First-principles data

- first transition state in the aqueous oxidation of the Ge-Te bond of GeH2(OH)-TeGeH3 (a cluster model of GeTe) by H2O2, 3 further explicit waters, etchant at 1 mol/L, multistep oxidation; at this point: Te-O forms, O-O breaks and H transfer: B3LYP-D4/C-PCM Ge–Te(leaving group) distance 2.606 Å, imaginary frequency magnitude 476 1/cm